Mg2NiO3 [P-3m1], neutral O vacancy (next to 3 Mg and 3 Ni), 54-atom cell by PBEsol+DMFT → largest lasting moment of a d shell in the paramagnet 1.891 μB, largest instantaneous moment of a d shell 1.918 μB
Cr<sub>6</sub>MnFe [No. 123] by PBEsol+DMFT → largest lasting moment of a d shell in the paramagnet 1.690 μB, largest instantaneous moment of a d shell 2.450 μB
CoNi<sub>4</sub> [No. 12] by PBEsol+DMFT → largest lasting moment of a d shell in the paramagnet 0.999 μB, largest instantaneous moment of a d shell 1.678 μB, mass enhancement of the quasiparticles 2.324
IrCoGeO<sub>6</sub> [No. 162] by PBEsol+DMFT → largest lasting moment of a d shell in the paramagnet 0.000 μB, largest instantaneous moment of a d shell 1.084 μB, mass enhancement of the quasiparticles 1.005
FeAg<sub>2</sub>ZnO<sub>4</sub> [No. 10] by PBEsol+DMFT → largest lasting moment of a d shell in the paramagnet 3.931 μB, largest instantaneous moment of a d shell 4.043 μB
Zr2NiP2 [P63/mmc], (11-20) surface, 3.7 Å film by PBEsol+DMFT → largest lasting moment of a d shell in the paramagnet 0.068 μB, largest instantaneous moment of a d shell 0.998 μB, mass enhancement of the quasiparticles 1.087
wolframite-type InVO<sub>4</sub>, Ti incorporated on the In sublattice (Ti<sub>In</sub>), sublattice concentration 1/4 by PBEsol+DMFT → largest lasting moment of a d shell in the paramagnet 0.943 μB, largest instantaneous moment of a d shell 1.582 μB
CoPdNi<sub>6</sub> [No. 65], neutral Co vacancy defect (Vac<sub>Co</sub>), cell size N<sub>atoms</sub> = 32 by PBEsol+DMFT → largest lasting moment of a d shell in the paramagnet 1.510 μB, largest instantaneous moment of a d shell 1.843 μB
Ta3RhPt2 [P4/mmm] by PBEsol+DMFT → largest lasting moment of a d shell in the paramagnet 0.055 μB, largest instantaneous moment of a d shell 1.263 μB, mass enhancement of the quasiparticles 1.011
CrTi<sub>2</sub>ZrN<sub>4</sub> [No. 139], neutral Ti vacancy defect (Vac<sub>Ti</sub>), cell size N<sub>atoms</sub> = 32 by PBEsol+DMFT → largest lasting moment of a d shell in the paramagnet 2.640 μB, largest instantaneous moment of a d shell 2.991 μB
O1-NiO2 [P-3m1] by PBEsol+DMFT → largest lasting moment of a d shell in the paramagnet 0.012 μB, largest instantaneous moment of a d shell 1.196 μB
WMo<sub>3</sub> [No. 225], Fe incorporated on the Mo sublattice (Fe<sub>Mo</sub>) (next to 8 Mo), sublattice concentration 1/24 by PBEsol+DMFT → largest lasting moment of a d shell in the paramagnet 2.226 μB, largest instantaneous moment of a d shell 2.589 μB
rhombohedral BiAlO3 [R3c], V substituting for Al, 7.14% V by PBEsol+DMFT → largest lasting moment of a d shell in the paramagnet 1.945 μB, largest instantaneous moment of a d shell 2.140 μB
Rh<sub>7</sub>Co<sub>2</sub> [No. 162], neutral Co vacancy defect (Vac<sub>Co</sub>), cell size N<sub>atoms</sub> = 27 by PBEsol+DMFT (remark: not the ground state) → largest lasting moment of a d shell in the paramagnet 1.113 μB, largest instantaneous moment of a d shell 1.784 μB
Sc3TiIr4 [P4/mmm] by PBEsol+DMFT → largest lasting moment of a d shell in the paramagnet 0.116 μB, largest instantaneous moment of a d shell 1.545 μB
CrRhNi<sub>6</sub> [No. 187], Au incorporated on the Ni sublattice (Au<sub>Ni</sub>) (site 1 of 2), sublattice concentration 1/18 by PBEsol+DMFT → largest lasting moment of a d shell in the paramagnet 3.273 μB, largest instantaneous moment of a d shell 3.596 μB